Computed values

## hafnium titanium selenide HfTiSe4 (space group P21/m, No. 11)
MACE-MPA-0 (machine-learned potential) results
bulk modulus: 57 GPa

## scandium bismuth aluminum oxide ScBiAl2O6 (space group P4/mmm, No. 123)
LDA results
bulk modulus: 223 GPa